## wurtzite AlN (space group P63mc), S on N's site next to a vacancy of Al, net spin 1 μB at charge -1 and 0 μB at charge -2
HISS results
mass-weighted displacement ΔQ between the charge states (-1/-2): 1.25 amu^½ Å
largest displacement of an atom between the charge states (-1/-2): 0.13 Å

## bixbyite In2O3 (space group Ia-3), Mn on In's site, on the In site with 6 O neighbours at a mean 2.18 Å, net spin 3 μB at charge +1 and 4 μB at charge 0, in a metastable form at charge 0
DD-r2SCAN results
mass-weighted displacement ΔQ between the charge states (+1/0): 2.59 amu^½ Å
largest displacement of an atom between the charge states (+1/0): 0.30 Å

## beta-Si3N4 (space group P6_3/m), Mg–Ti defect pair (MgSi–TiSi), total magnetization (μB): 0 for q = 0, 1 for q = -1, metastable minimum for q = -1
DD-r2SCAN results
mass-weighted displacement ΔQ between the charge states (0/-1): 3.57 amu^½ Å
largest displacement of an atom between the charge states (0/-1): 0.64 Å

## rutile TiO2 (space group P42/mnm), Mo on Ti's site, net spin 0 μB at charge +2 and 1 μB at charge +1
DD-r2SCAN results
remark: depends on the cell's size
mass-weighted displacement ΔQ between the charge states (+2/+1): 2.75 amu^½ Å
largest displacement of an atom between the charge states (+2/+1): 0.14 Å

## interstitial O near the a-SiO2/a-InGaZnO4 interface (model 2), 1.9 Å from interface 2 in a-SiO2, bonded to 1 O for q = +1 and to 1 In + 1 Si for q = -2
HSE06 results
remark: one site in one model; a metastable level; includes a wider rearrangement of the stack; the defect moves or rebonds away from this site; not converged with the cell's size; this method missed its lab check; includes rebonding
mass-weighted displacement ΔQ between the charge states (0/-1): 25.7 amu^½ Å

## diamond-cubic Ge (space group Fd-3m), Bi on Ge's site next to C on Ge's site, net spin 0 μB at charge +1 and 1 μB at charge 0
HISS results
mass-weighted displacement ΔQ between the charge states (+1/0): 3.47 amu^½ Å
largest displacement of an atom between the charge states (+1/0): 0.40 Å

## oxygen interstitial close to the amorphous Al2O3/amorphous InGaZnO4 interface, in a-InGaZnO4, 0.5 Å from interface 2, nearest neighbours 1 O + 1 Zn (q = +2) and 1 Al + 2 In + 1 Zn (q = -2)
HSE06 results
remark: one site in one model; the glass itself may hold the carrier; not converged with the cell's size; this method missed its lab check; includes rebonding
mass-weighted displacement ΔQ between the charge states (+2/+1): 11.1 amu^½ Å

## rock-salt MgO, substitutional Fe impurity at the Mg site (FeMg), net spin moment: 4 μB for charge +2, 5 μB for charge +1
HSE06 results
mass-weighted displacement ΔQ between the charge states (+2/+1): 1.56 amu^½ Å
largest displacement of an atom between the charge states (+2/+1): 0.15 Å

## diamond cubic Si (space group Fd-3m), C on Si's site next to interstitial Na, net spin 1 μB at charge 0 and 0 μB at charge -1
DD-r2SCAN results
remark: one charge is never the lowest (negative U); the pair isn't bound at some charges
mass-weighted displacement ΔQ between the charge states (0/-1): 3.15 amu^½ Å
largest displacement of an atom between the charge states (0/-1): 0.46 Å

## cubic Y2O3 (space group Ia-3), substitutional Ge impurity at the Y site (GeY), Y site type: 6 × O at mean 2.28 Å, spin polarization 1 μB at q = 0 and 0 μB at q = -1
r2SCAN results
remark: one charge is never the lowest (negative U)
mass-weighted displacement ΔQ between the charge states (0/-1): 5.19 amu^½ Å
largest displacement of an atom between the charge states (0/-1): 0.62 Å

## O atom in an interstitial position near the boundary between monoclinic HfO2(001) and amorphous SiO2, 2.1 Å into the monoclinic HfO2 from interface 1, bonded to 1 O at charge +2, bonded to 1 Hf + 2 Si at charge -2
HSE06 results
remark: one site in one model; a metastable level; includes a wider rearrangement of the stack; the defect moves or rebonds away from this site; its depth differs with its charge; this method missed its lab check; includes rebonding
mass-weighted displacement ΔQ between the charge states (+2/+1): 14.4 amu^½ Å

## quartz-type GeO2, substitutional B impurity at the Ge site (BGe), total magnetization (μB): 2 for q = +1, 1 for q = 0, metastable minimum for q = +1
HISS results
remark: the same atoms are lower as another defect
mass-weighted displacement ΔQ between the charge states (+1/0): 2.97 amu^½ Å
largest displacement of an atom between the charge states (+1/0): 0.24 Å